Calculated properties

| Formula | System | Functional | Remark | Result |
|---|---|---|---|---|
| amorphous indium gallium zinc oxide with an atomic ratio of In:Ga:Zn = 4:1:1 | O atom (bonded to 3 In and 1 Ga at 1.90 to 2.26 Å), pristine, quenched model 5 | r2SCAN | such values missed their lab check; a learned potential made the glass | ¹⁷O quadrupolar coupling constant C_Q -2.72 MHz; asymmetry ηQ of the quadrupole coupling tensor 0.20 |
| amorphous In-Ga-Zn oxide (In:Ga:Zn = 3:2:1) | O atom (bonded to 2 Ga and 1 Zn at 1.86 to 1.99 Å), defect-free, quenched sample 3 | HSE06 on r²SCAN geometries | such values missed their lab check; a learned potential made the glass | ¹⁷O quadrupolar coupling constant C_Q 5.87 MHz |